Task: estimate the r²SCAN result for AgCrUS4 (space group Imma).
Answer: mean Bader basin volume (Ag) 22.1 Å³, mean Bader basin volume (Cr) 10.1 Å³, mean Bader basin volume (U) 19.4 Å³ and mean Bader basin volume (S) 25.3 Å³